Computed values

compound	system	functional	remark	result
the reaction Ru(C2H5)(Cp)* → Ru(C2H5)* + (Cp)* on Ru(10-15)	-	optB88-vdW//rev-vdW-DF2	this method puts whole depositions too far uphill	ΔE of reaction with adsorbates at infinite separation -0.35 eV
ring-opening step cyclo[C(CH2CH3)(O)CCCHCHCH]* -> CH3CH2C(O)CCCHCHCH* on the Mo(321) surface	-	RPBE//rev-vdW-DF2	not checked against measurements	ΔE of reaction with adsorbates at infinite separation -0.34 eV
SiOCH, modeled as methylated amorphous SiO2 with 2.8 Si-CH3 and 1.4 OH per nm²	reaction O-H* + SiMe2(nBu)(NMe2) → O-SiMe2(nBu)* + HNMe2 (SiMe2(nBu)(NMe2) = butyl(dimethylamino)dimethylsilane), simulation cell cross-section 1.45 nm²	r2SCAN+rVV10	not checked against measurements; one patch of a glass that a learned potential made; the slab may have a lower form	reaction energy before product desorption, relative to the separated reactants -1.55 eV; reaction energy from the separated reactants to the separated products -1.28 eV; energy of desorption of the volatile product 0.27 eV
Ti(CH3CH(CH2)CH3)(CH3)Cl2* → Ti(CH3C(CH2)CH3)(CH3)Cl2* + H* on the Al-terminated Al3Ti(110) surface	-	rev-vdW-DF2	this method puts whole depositions too far uphill	ΔE of reaction with adsorbates at infinite separation 0.42 eV
amorphous AlN network	reaction Al-N + NH3 → Al-NH2 + H-N of one molecule with one Al-N bond, avg. over 3 typical bond sites	r2SCAN on r2SCAN+rVV10 geometries	the same calculation in r2SCAN+rVV10 missed its lab check on reaction energies; a learned potential made the glass; the search is unsure in glasses with a metal; many such bonds gave no path; at some sites the attacked bond doesn't fully break; at some sites it includes a lasting rearrangement of the glass	E(product) − E(empty glass) − E(free molecule) 2.51 eV
bare Cu(111)	reaction HfCp(NMe2)3 → C11H22HfN3* + H* (by C-H scission; HfCp(NMe2)3 = (cyclopentadienyl)tris(dimethylamido)hafnium) at a full inhibitor layer of pyridine (bound by pyridine → C5H4N* + ½ H2; 4.7 per nm²), less one molecule per cell,, 1.48 nm² cell	optB88-vdW//r2SCAN+rVV10	not checked against measurements; a product has no bond to the surface, and might desorb	reaction energy before product desorption, relative to the separated reactants 0.21 eV
clean W(110)	reaction HfI4 → HfI4* (between the inhibitors) at a full inhibitor layer of (dimethylamino)trimethylsilane (bound by SiMe3(NMe2) → SiC5H14N* + ½ H2; 2.0 per nm²), simulation cell cross-section 1.48 nm²	r2SCAN+rVV10	not checked against measurements; other bonds change too; the inhibitors move aside, over an unknown barrier	reaction energy before product desorption, relative to the separated reactants -2.93 eV
hydroxyl-terminated α-Al2O3(0001), 15.3 bridging OH per nm²	reaction O-H* + O-Co(C5H5)* → (O)2Co* + CpH (later ligand exchange; following O-H* + CoCp2 → O-Co(C5H5)* + CpH; the grafted Co is bonded to one O and two OH of the surface), periodic surface cell, 1.37 nm²	r2SCAN+rVV10	not checked against measurements; its electronic state is in doubt; the initial surface has a lower form; the reference surface isn't in its lowest form; the surface rearranged as it relaxed	ΔE to the non-interacting products (reaction energy) 2.42 eV; reaction energy to the separated products at the best site found 1.84 eV; reaction energy to the adsorbed products, before desorption 0.67 eV
ring-opening step cyclo[CCCH(O)CHCHCH]* -> CHCHCHCCCHO* on the Rh(211) surface	-	r2SCAN+rVV10//rev-vdW-DF2	not checked against measurements; the slab's lower magnetic state isn't used	ΔE of reaction with adsorbates at infinite separation -0.13 eV
Si0.5Ge0.5(100)-2×1 capped with one Cl per dimer atom	etch step (*Ge)2GeCl2 → the surface without it + GeCl2(g) (GeCl2 leaving; once the site has reacted with 1 Cl2), at a site where one Ge atom starts bonded to Cl at 2.14, Cl at 2.25, Ge at 2.43, Ge at 2.53 Å, 1.22 nm² cell	HSE06-D3(BJ)//r2SCAN+rVV10 with a ωB97M-V cluster correction	not checked against measurements; includes the strain of a crowded layer; one random arrangement of the alloy	reaction energy to the adsorbed products, before desorption 0.58 eV
*CHOH → *COH + *H over Ir(211)	-	optB88-vdW//rev-vdW-DF2	not checked against measurements	ΔE of reaction with adsorbates at infinite separation -0.49 eV
decomposition of chemisorbed or physisorbed CH3CC to surface-bound CH2CC and H on Al/Co-terminated CoAl(110)	-	rev-vdW-DF2	not checked against measurements	ΔE of reaction with adsorbates at infinite separation 0.12 eV
SiH2N(CH3)2* → N(CH3)2* + SiH2* on Ni/Si-terminated NiSi(111)	-	r2SCAN+rVV10//rev-vdW-DF2	not checked against measurements	ΔE of reaction with adsorbates at infinite separation 0.07 eV